Task: estimate the PBEsol on HSE06 geometries result for a La substitutional on Hf paired with H in an interstitial position (La(Hf)–H(i)) in hafnium zirconate (HfZrO4) [Pc, monoclinic] (polar orthorhombic phase, Hf and Zr in alternate (001) planes, charge -1, spin 1/2, about C1 symmetry, nucleus: O with 1 Hf at 2.10 Å, 2 Zr at 2.12 to 2.20 Å and 1 La at 2.50 Å, 2.2 Å from the atom with the most spin) (remark: this charge is never the stable one).
Answer: isotropic ¹⁷O hyperfine coupling a -3.58 MHz, axial ¹⁷O hyperfine coupling b (A∥ = a + 2b) -4.73 MHz, quadrupole coupling eQVzz/h of ¹⁷O 1.67 MHz and net spin on the atom (in its Voronoi cell) 0.052 electrons

Task: estimate the hybrid DFT (HSE06) result for Y on Hf's site next to Zr on Hf's site in monoclinic HfO2 [P21/c] (charge 0, spin 1/2, about C1 symmetry, nucleus: O with 2 Hf at 2.14 to 2.16 Å and 1 Y at 2.37 Å, with the most spin).
Answer: isotropic ¹⁷O hyperfine coupling a -44.0 MHz, axial ¹⁷O hyperfine coupling b (A∥ = a + 2b) -118 MHz, quadrupole coupling eQVzz/h of ¹⁷O -14.3 MHz, field-gradient asymmetry η 0.29, net spin on the atom (in its Voronoi cell) 0.798 electrons and net s spin on the atom (in its PAW sphere) 0.011 electrons

Task: estimate the r2SCAN on HSE06 geometries result for a Ga substitutional on Al paired with a Mg substitutional on Al (Ga(Al)–Mg(Al)) in α-aluminum(III) oxide (charge +2, spin 3/2, about C1 symmetry, nucleus: O with 4 Al at 1.87 to 2.02 Å, 4.47 Å from the atom with the most spin) (remark: in a test radical the isotropic part was over 25% off the all-electron value).
Answer: isotropic ¹⁷O hyperfine coupling a -8.24 MHz and axial ¹⁷O hyperfine coupling b (A∥ = a + 2b) -8.34 MHz

Q: What does DD-PBE0 on HSE06 geometries give for a Te substitutional on O (Te(O)) in monoclinic zirconium(IV) oxide [P21/c, monoclinic] (charge +1, spin 1/2, on the O site with 3 Zr at a mean 2.09 Å, about C1 symmetry, nucleus: O with 3 Zr at 2.07 to 2.22 Å, 3.03 Å from the atom with the most spin) (remark: this charge is never the stable one)?
A: The isotropic ¹⁷O hyperfine coupling a is -6.45 MHz, the axial ¹⁷O hyperfine coupling b (A∥ = a + 2b) is -2.83 MHz, the quadrupole coupling eQVzz/h of ¹⁷O is 1.37 MHz and the net spin on the atom (in its Voronoi cell) is 0.021 electrons.

Task: estimate the r2SCAN on HSE06 geometries result for an Al substitutional on Ga paired with a Li substitutional on Ga (Al(Ga)–Li(Ga)) in beta-gallium sesquioxide (charge +1, spin 3/2, on the Ga site with 4 O at a mean 1.84 Å and the Ga site with 6 O at a mean 2.00 Å, about C1 symmetry, nucleus: O with 1 Al at 1.94 Å, 1 Li at 1.94 Å and 1 Ga at 2.05 Å, with the most spin) (remark: the ground state is unsure; in a test radical the isotropic part was over 25% off the all-electron value).
Answer: isotropic ¹⁷O hyperfine coupling a -33.9 MHz and axial ¹⁷O hyperfine coupling b (A∥ = a + 2b) -41.9 MHz